crystal & symmetry & measured & method & result \\
\hline
Tl$_2$PbZrS$_4$ (thallium lead zirconium sulfide) & C2/c & - & HSE06 & high-frequency relative permittivity 8.91; index of refraction 2.98; birefringence Δn 0.084; below-bandgap Fresnel reflectance 0.248; α$_{el}$ 35.2 Å³ per formula unit \\
Tl$_2$(C$_2$H$_2$O$_4$)(C$_2$O$_4$) & P2$_1$/c & - & r2SCAN and r2SCAN+rVV10 & high-frequency relative permittivity 3.27; ionic permittivity 6.84; index of refraction 1.81; birefringence Δn 0.139; below-bandgap Fresnel reflectance 0.083; α$_{el}$ 20.2 Å³ per formula unit \\
MgZn$_2$Ti$_3$O$_8$ (magnesium zinc titanium oxide) & C2/m & - & HSE06 & high-frequency relative permittivity 5.28; index of refraction 2.30; birefringence Δn 0.588; below-bandgap Fresnel reflectance 0.155; α$_{el}$ 21.4 Å³ per formula unit \\
Mo$_4$GaTe$_4$Se$_4$ & F$\bar{4}$3m & - & r2SCAN and PBEsol+U & high-frequency relative permittivity 14.6; ionic permittivity 0.31; index of refraction 3.82; birefringence Δn 0.000; below-bandgap Fresnel reflectance 0.342; α$_{el}$ 60.5 Å³ per formula unit \\
Sr$_2$FeH$_6$ (strontium iron hydride) & Fm$\bar{3}$m & - & HSE06 & high-frequency relative permittivity 3.79; index of refraction 1.95; birefringence Δn 0.000; below-bandgap Fresnel reflectance 0.103; α$_{el}$ 11.7 Å³ per formula unit \\
Rb$_2$Hg$_2$PdCl$_8$ (rubidium mercury palladium chloride) & C2/m & - & HSE06 & high-frequency relative permittivity 3.24; index of refraction 1.80; birefringence Δn 0.167; below-bandgap Fresnel reflectance 0.082; α$_{el}$ 35.6 Å³ per formula unit \\
gamma-trititanium pentoxide & - & Ti3O5 (C2/m): refractive index 2.19 (at 589 nm, least principal value) & PBEsol+U & high-frequency relative permittivity 5.88; ionic permittivity 32.7; index of refraction 2.43; birefringence Δn 0.162; below-bandgap Fresnel reflectance 0.173; α$_{el}$ 13.1 Å³ per formula unit \\
mercury(II) tellurite (HgTeO$_3$) & P$\bar{1}$ & - & HSE06 & high-frequency relative permittivity 4.40; index of refraction 2.10; birefringence Δn 0.050; below-bandgap Fresnel reflectance 0.126; α$_{el}$ 10.1 Å³ per formula unit \\
SnSiF6 & Fm-3m & - & HSE06 & high-frequency relative permittivity 2.08; index of refraction 1.44; birefringence Δn 0.000; below-bandgap Fresnel reflectance 0.033; α$_{el}$ 8.70 Å³ per formula unit \\
intermetallic RuGa$_2$ & Fddd & - & HSE06 & high-frequency relative permittivity 22.6; index of refraction 4.76; birefringence Δn 0.791; below-bandgap Fresnel reflectance 0.426; α$_{el}$ 8.80 Å³ per formula unit \\
zinc indate (ZnIn$_2$O$_4$) & Pnma & - & r2SCAN & high-frequency relative permittivity 4.36; ionic permittivity 8.68; index of refraction 2.09; birefringence Δn 0.041; below-bandgap Fresnel reflectance 0.124; α$_{el}$ 11.4 Å³ per formula unit \\
antiperovskite Sr$_3$SbN & Pm$\bar{3}$m & - & HSE06 & high-frequency relative permittivity 7.85; index of refraction 2.80; birefringence Δn 0.000; below-bandgap Fresnel reflectance 0.225; α$_{el}$ 22.8 Å³ per formula unit \\
C24H20BCs & I-42m & - & r2SCAN and r2SCAN+rVV10 & high-frequency relative permittivity 2.69; ionic permittivity 0.22; index of refraction 1.64; birefringence Δn 0.018; below-bandgap Fresnel reflectance 0.059; α$_{el}$ 43.4 Å³ per formula unit \\
Cu2S & P43212 & - & HSE06 & high-frequency relative permittivity 8.97; index of refraction 2.99; birefringence Δn 0.074; below-bandgap Fresnel reflectance 0.249; α$_{el}$ 7.57 Å³ per formula unit \\
Sr3Cr(BO3)3 & R-3 & - & r2SCAN+U and HSE06 & high-frequency relative permittivity 3.17; ionic permittivity 6.39; index of refraction 1.78; birefringence Δn 0.049; below-bandgap Fresnel reflectance 0.079; α$_{el}$ 18.7 Å³ per formula unit \\
Cs2NaAu3(CN)6 & P63/mmc & - & HSE06 & high-frequency relative permittivity 2.92; index of refraction 1.71; birefringence Δn 0.099; below-bandgap Fresnel reflectance 0.069; α$_{el}$ 36.1 Å³ per formula unit \\